Simulation summary

Q: What does r²SCAN give for Ni17Th2 (P63/mmc)?
A: The nearest-neighbour spacing d(Ni–Ni) is 2.34 Å and the minimum thorium–nickel bond distance d_min is 2.82 Å.